Simulation summary

compound & symmetry & case & measured & method & remark & calculated bandgap energy [eV] \\
\hline
V$_2$Ti$_3$Hf$_2$N$_7$ & R3m, #160 & - & - & r²SCAN+rVV10 & - & 0.0 \\
Mg2CdHg2Te5 & C2221 & - & - & CAM-B3LYP & - & 3.9 \\
TaNb2Mo3 & P2/m & - & - & PBEsol+DMFT & - & 0.0 \\
C$_3$H$_5$N$_9$ & P$\bar{1}$, #2 & 3 GPa & - & GAM & - & 3.1 \\
Bi$_2$S$_3$ (bismuth(III) sulfide) & P2$_1$/m, #11 & - & Bi2S3 (Pnma): band gap = 1.3 eV (298 K) & HSE & - & 1.8 \\
SrCaSnO$_4$ & Cmcm, #63 & - & - & GW (G0W0 from r²SCAN) & - & 4.9 \\
Cd2Mn2SSe3 & P1 & +2.4% uniaxial strain along [001], other dimensions held & - & HSE & - & 2.3 \\
Co2AuAl4 & Imm2 & - & - & vdW-DF-cx & - & 0.0 \\
ZrSeTe & I212121 & - & - & evGW0@r²SCAN & - & 2.3 \\
C$_{23}$H$_{11}$F$_5$O$_2$S$_2$ & P$\bar{1}$, #2 & 0.5 GPa & - & HSE06+D3(BJ) & doubtful: the cell isn't fully relaxed & 2.4 \\
La$_4$Zn$_4$Al$_3$In & Pm, #6 & under uniaxial strain of -0.75% in the [100] direction & - & HSE & - & 0.0 \\
Ga8C4S2TeSe & Imm2 & - & - & HSE & - & 0.0 \\